Computed values

Crystal  Symmetry  Method  Result
NbRh6V  P4/mmm  r2SCAN meta-GGA  bare intraband plasma frequency ħω_p 5.49 eV; smallest eigenvalue of the unscreened plasma frequency tensor 5.31 eV; lowest plasmon energy 9.66 eV; plasmonic quality factor −ε_1/ε_2 at 633 nm 0.06; α_s (opaque sample) 31 %; T_lum (film thickness 10 nm) 7 %
ErMoO6Pa  P4_2nm  r2SCAN meta-GGA  conduction-band effective mass 12.00 m_e
Au2InGaO6  C2/c  r2SCAN meta-GGA  single-crystal elastic constant C11 402 GPa; single-crystal elastic constant C12 136 GPa; single-crystal elastic constant C13 132 GPa; single-crystal elastic constant C22 330 GPa; single-crystal elastic constant C23 69.6 GPa; single-crystal elastic constant C33 177 GPa
La5NSb2Se  P4/mmm  r²SCAN+rVV10  magnitude of the N quadrupole coupling constant 2.99 MHz; highest pure quadrupole resonance frequency of nitrogen 2.24 MHz; EFG tensor eigenvalue V_zz for Se -12.7 ×10²¹ V/m²; EFG asymmetry (Se) 0.00
Al2Ba3F12  Pnnm  r²SCAN with spin–orbit coupling  r2SCAN-calculated gap including spin-orbit effects 7.95 eV
F6Tl2W  P2_1/c  r²SCAN+U shifted to the HSE06 gap  long-wavelength index of refraction 1.75; electronic dielectric constant 3.07; 589 nm refractive index 1.80; Δn (long-wavelength limit) 0.029; birefringence at a wavelength of 589 nm 0.036; threshold energy for direct absorption of 1 per micrometer 3.37 eV
Fe2KSe3  Cmcm  r2SCAN meta-GGA  linear pressure coefficient of E_g -69.2 meV/GPa; theoretical band gap volume deformation potential 1.27 eV; theoretical hydrostatic deformation potential of the lowest direct gap (dE/d ln V) 1.23 eV; volume dependence of the magnetic moment, ∂ln m/∂ln V 0.19; inverse volume compressibility 18.3 GPa
Cu2Au2Sb  P4/mbm  r2SCAN meta-GGA  spectral width of the hyperbolic regime 0.00 eV; average interband ε₂ between 800 and 2500 nm 50
Au8Nb  I4/mmm  r2SCAN meta-GGA  bare plasma frequency ω_pl 3.09 eV; rms electron group velocity at E_F 3.49 ×10⁵ m/s; ρλ 20.8 ×10⁻¹⁶ Ω m²; lowest Drude plasma frequency 2.69 eV; highest plasma frequency ω_p in any direction 3.75 eV; ρ_0λ along the best axis 14.1 ×10⁻¹⁶ Ω m²
Co2Ge4O12Zr  P4/nbm  HSE06 hybrid DFT  theoretical E_gap 4.09 eV
MgNiSi2  P21/m  r2SCAN meta-GGA  number of electrons in occupied 3d states per Ni atom 9.0; barycentre of the filled part of the Ni 3d band referenced to the Fermi energy -2.70 eV; number of electrons in occupied 3p states per Si atom 3.2; barycentre of the filled part of the Si 3p band referenced to the Fermi energy -4.16 eV
BaSe2Te  C222  r²SCAN+rVV10  EFG tensor eigenvalue V_zz for Se 50.4 ×10²¹ V/m²; EFG asymmetry (Se) 0.18